Li$_5$Ga$_2$SbSe$_8$ in P$\bar{4}$2m, #111 | r2SCAN+rVV10 | density: 4.10 g/cm³ | energy above competing phases: 33 meV/atom | cohesive energy: 3.35 eV/atom
Na$_2$TeO$_3$ in P2$_1$/c, #14 | r2SCAN+rVV10 | density: 4.39 g/cm³ | energy above competing phases: -53 meV/atom | cohesive energy: 3.89 eV/atom
Sr2LaW2N6 in I4/mmm | r2SCAN | density: 7.84 g/cm³ | energy above competing phases: -43 meV/atom | cohesive energy: 5.95 eV/atom | states at Fermi level: 0.10 per eV per atom
TiTa$_2$C$_2$ in C2/c, #15 | r2SCAN | density: 11.37 g/cm³ | energy above competing phases: 121 meV/atom | cohesive energy: 7.90 eV/atom | states at Fermi level: 0.55 per eV per atom